According to DFT (LDA), hcp Ag (relaxed from hcp) (remark: doubtful) has a mean Fermi velocity of 12.45 10⁵ m/s.
According to DFT (PBE), Ga$_{2}$Ni (P$\bar{3}$m1) (remark: doubtful) has a mean Fermi velocity of 6.124 10⁵ m/s.
According to DFT (PBE), hcp La (P6$_{3}$/mmc) (at 8 GPa) has a mean Fermi velocity of 4.047 10⁵ m/s.
According to DFT (PBE), D022 Al$_{3}$V (I4/mmm) (at 12 GPa) has a mean Fermi velocity of 2.244 10⁵ m/s.
According to DFT (PBEsol), AuCu$_{2}$In (P3m1) (at the lattice parameters of AuAg$_{2}$In) (remark: doubtful) has a mean Fermi velocity of 9.325 10⁵ m/s.
According to DFT (PBE), hcp Re (+1.2% biaxial strain parallel to (0001)) (remark: doubtful) has a mean Fermi velocity of 4.598 10⁵ m/s.
At the DFT (PBEsol) level, hcp Cd (-1.5% biaxial strain parallel to (10$\bar{1}$0)) shows a mean Fermi velocity of 13.31 10⁵ m/s, a Drude plasma energy (mean over directions) of 8.239 eV, a resistivity times mean free path, ρλ (mean over directions) of 10.93 10⁻¹⁶ Ω m² and a mean in-plane stress, positive in tension of -2.046 GPa.
At the DFT (r2SCAN) level, CrB-type SiY (Cmcm) (remark: doubtful) shows a mean Fermi velocity of 4.715 10⁵ m/s.
At the BLYP level, AgAl (P-3m1) shows a mean Fermi velocity of 8.921 10⁵ m/s.
At the DFT (PBEsol) level, CV$_{2}$ (P$\bar{3}$m1) (at the lattice parameters of Ta$_{2}$C) shows a mean Fermi velocity of 1.778 10⁵ m/s, a Drude plasma energy (mean over directions) of 2.262 eV, a Drude plasma energy (in the basal plane) of 2.364 eV, a Drude plasma energy (along c) of 2.044 eV, a resistivity times mean free path, ρλ (mean over directions) of 20.09 10⁻¹⁶ Ω m² and a resistivity times mean free path, ρλ (along c) of 21.82 10⁻¹⁶ Ω m².
At the rSCAN level, AuCu3-type ScIn3 (Pm-3m) (remark: doubtful) shows a mean Fermi velocity of 6.605 10⁵ m/s.
At the DFT (LDA) level, L12 Pt$_{3}$Y (Pm$\bar{3}$m) (remark: doubtful) shows a mean Fermi velocity of 4.136 10⁵ m/s.